DFT results

hcp Ru asymmetric 86° GB (8 -9 1 5)/(4 -3 -1 -15) with interstitial C, site ranked 35 of 84 by stability with a machine-learned interatomic potential (1 = most stable), 0.97 solute atoms/nm² by r²SCAN -> shortest C-Ru distance 1.97 Å, Bader charge of the C solute -0.87 e, Voronoi volume of the C solute 8.5 Å³
SiH3(NEt2) adsorbed on α-cristobalite SiO2(101) with 4.9 single silanols per nm², coverage 0.61 per nm², intact by r2SCAN+rVV10 -> deformation energy of the surface 0.18 eV, deformation energy of the adsorbate 0.05 eV, interaction energy of the deformed adsorbate and surface -1.07 eV, nonlocal dispersion term of the adsorption energy -0.35 eV
vacuum-separated HfO2 (001) slab containing 8 cation planes and constructed from the non-centrosymmetric orthorhombic structure (space group Pca2_1), c is the polar axis, 2 O per 26 Å² exchanged for F on each surface (2 F per O), faces assigned from the as-cleaved polarization by one-shot HSE06 on r2SCAN+rVV10 orbitals and geometries (remark: not checked against measurements; the film left that phase as it relaxed, and what it became depends on the search; the k-mesh can miss a band edge) -> ionisation energy (polarization's positive face) 8.50 eV, ionisation energy (polarization's negative face) 8.50 eV, electron affinity (polarization's positive face) 2.68 eV, electron affinity (polarization's negative face) 2.68 eV, computed band gap (counting any surface states) 5.82 eV
bare amorphous InGaZnO4, surface O atom (bonded to Ga and In; level with the surface's top heavy atom; one of 2 alike) by r2SCAN on r2SCAN+rVV10 geometries (remark: one small patch, and a learned potential made the glass) -> Bader charge of O (ground state) -1.15 e, Bader charge of O (with the core hole, counting its charge) -0.70 e, range of the initial-state O 1s shifts over the like atoms (highest less lowest) 0.08 eV